Calculated properties

Within HSE06, Ta2S3 (P21/m) is found to have a computed E$_{g}$ of 0.00 eV.
A neutral Ti-on-W antisite defect (Ti$_\text{W}$) in TiWC$_{2}$ (Pmm2) (32-atom cell) was studied in BEEF-vdW, where its average DOS within approximately ±0.4 eV of the Fermi level equals 0.736 states/eV per atom.
The (10$\bar{1}$0) surface plane of AlYMg (P6$_{3}$/mmc) (8.7 Å film) was studied in HSE06, where its work function equals 3.60 eV.
A neutral Co-site vacancy (V$_\text{Co}$) in AlCoBe$_{4}$ (F$\bar{4}$3m) (48-atom cell, from the pure elements) was studied in r2SCAN, where its E$_{form}$ equals 4.10 eV.
Within r2SCAN, SnPd$_{8}$Pt$_{2}$ (P$\bar{1}$) is found to have a unit-cell edge length a of 3.961 Å, a cell length b of 6.178 Å and a lattice constant c of 7.386 Å.
Within HSE12s, the (001) surface plane of ZnAuFe (P4/nmm) (9.5 Å film) is found to have a computed E$_{g}$ of 0.00 eV.
A sheet of TiMo2S5Se was studied in LDA (remark: doubtful), where its electron affinity equals 6.07 eV.
Within SOGGA, a neutral Al-site vacancy (V$_\text{Al}$) (site 4 of 5) in Al$_{12}$Ga$_{3}$Zn (P4/mmm) (32-atom cell) is found to have an average DOS within approximately ±0.4 eV of the Fermi level of 0.406 states/eV per atom.
Within r2SCAN, a neutral Sn-site vacancy (V$_\text{Sn}$) in NaCl-type tin selenide (32-atom cell) is found to have a mean radial shift ⟨Δr⟩ of the defect's first neighbours (negative if inward) of 0.034 Å and a largest displacement of a host atom of 0.073 Å.
Within TM, a two-dimensional crystal of PtMnSe$_{4}$ (C2/m) (1 layer) (remark: not the ground state) is found to have an E$_{vac}$ − E$_{VBM}$ of 5.35 eV.
Within HSE06, the (001) surface of Sc2GeTe4 (P-1) (19.2 Å film) (remark: doubtful: it includes the strain energy of another functional's geometry) is found to have a surface formation energy of 0.87 J m-2.
In substituting for Al (In$_\text{Al}$) (5-fold site) in Al$_{2}$Ag$_{2}$Y (Cmme) (1 in 12) was studied in r2SCAN, where its average DOS within approximately ±0.4 eV of the Fermi level equals 0.466 states/eV per atom.
Within PBEsol, Y substituting for Zr (Y$_\text{Zr}$) in ZnAuZrSc (P4mm) (1 in 8) is found to have an average DOS within approximately ±0.4 eV of the Fermi level of 0.861 states/eV per atom.
The (10$\bar{1}$0) surface plane of RhHfGe (P$\bar{6}$2m) (11.3 Å film) was studied in HSE06, where its work function equals 3.93 eV.
Cr substituting for B (Cr$_\text{B}$) (site 2 of 4) in β-B$_{3}$Si (1 in 24) was studied in r2SCAN+rVV10, where its net μ$_{spin}$ per cell equals 3 μ_B and its largest on-site spin moment equals 2.481 μ_B.
Within PET-OMAD-S (machine-learned potential), Cd5HgTe6 (P31m) is found to have a heat of formation of -0.34 eV per atom.
Within PBEsol+SOC, NiPt$_{5}$ (Cmmm) is found to have an average DOS within approximately ±0.2 eV of the Fermi level of 1.617 states/eV per atom, a largest on-site spin moment of 0.541 μ_B and a max. abs. orbital moment on a single atom of 0.056 μ_B.
Within GW (G0W0 from PBEsol), Al$_{2}$BaTe$_{4}$ (P4/nbm) is found to have a computed minimum direct band gap of 2.441 eV.
Within r2SCAN, InCuRhZr (F$\bar{4}$3m) is found to have an average DOS within approximately ±0.2 eV of the Fermi level of 0.671 states/eV per atom and a mean carrier speed at the Fermi energy of 3.775 10⁵ m/s.
Within r2SCAN+D3(BJ), a two-dimensional crystal of Pt$_{2}$SSe$_{3}$ (Cm) (2 layers) is found to have a mean NN distance of 2.459 Å, a vertical height h between the lowest and highest atoms of 8.192 Å and a mean spacing of neighbouring layers of 5.382 Å.
Cu$_{4}$Ac$_{4}$O$_{4}$SeS$_{3}$ (I4mm) was studied in HSE06, where its heat of formation equals -2.20 eV per atom.
Within PBEsol, a neutral Cu-site vacancy (V$_\text{Cu}$) in Ga$_{3}$CuIr$_{4}$ (I4/mmm) (32-atom cell) is found to have an average DOS within approximately ±0.4 eV of the Fermi level of 0.427 states/eV per atom.
The (100) surface of Ca3Pd2Au7 (C2/m) (13.5 Å film) was studied in r2SCAN+SOC (remark: doubtful: it includes the strain energy of another functional's geometry), where its surface formation energy equals 1.01 J m-2.
Within HSEsol, a sheet of V2MoTe6 (C2/m) (2 layers) is found to have a work function of 4.78 eV.
The (100) surface plane of Pb$_{4}$STe$_{3}$ (C2/m) (7.3 Å film) was studied in r2SCAN, where its computed minimum direct band gap equals 0.568 eV.
Within r2SCAN, Ag substituting for Mg (Ag$_\text{Mg}$) in Cd$_{3}$MgPo$_{4}$ (I$\bar{4}$2m) (1 in 4) (remark: doubtful) is found to have a net μ$_{spin}$ per cell of 0.254 μ_B and a largest on-site spin moment of 0.024 μ_B.
Within r2SCAN, a thin film exposing the (001) face of IrLaGe$_{2}$ (about 9 Å thick, with Pt for the outermost Ir) is found to have a work function of 3.97 eV.
Within HSE06, the (10-10) surface of Zr3Mn3Ge2Si (P-62m) (11.3 Å film) (remark: doubtful: it includes the strain energy of another functional's geometry) is found to have a surface formation energy of 2.26 J m-2.
Within optB86b-vdW+U, HgZnMg$_{6}$Se$_{6}$Te$_{2}$ (Cm) is found to have an electron effective mass of 0.16 mₑ.
AgAuZrHf (P4mm) was studied in PBEsol, where its second-order elastic constant C$_{13}$ equals 112.5 GPa, its second-order elastic constant C$_{33}$ equals 192.6 GPa, its second-order elastic constant C$_{44}$ equals 84.97 GPa, its ν (Hill average) equals 0.308, its polycrystalline P-wave velocity equals 4.198 km s⁻¹ and its polycrystalline transverse sound velocity equals 2.212 km s⁻¹.
Mo substituting for Cr (Mo$_\text{Cr}$) in NiCrCaAs$_{2}$ (I$\bar{4}$m2) (1 in 5) was studied in MACE-MPA-0 (machine-learned potential), where its ΔE$_{sub}$ equals 0.30 eV.
Within r2SCAN, Cu$_{3}$Ca$_{2}$Ge (P6$_{3}$/mmc) is found to have a volume per atom of 17.4 A^3/atom.